Calculated properties

According to DFT (r2SCAN), ScZr$_{2}$Zn$_{6}$ in P6/mmm, no. 191 (remark: metallic, and in good metals electrons carry most of the heat) has a B/G ratio of 1.50, a longitudinal speed of sound of 5.43 km s⁻¹, a transverse speed of sound of 3.22 km s⁻¹, an average sound speed v$_{avg}$ of 3.57 km s⁻¹, a Debye temp. of 413 K and a minimum lattice thermal conductivity κ$_{min}$ of 1.0 W m-1 K-1.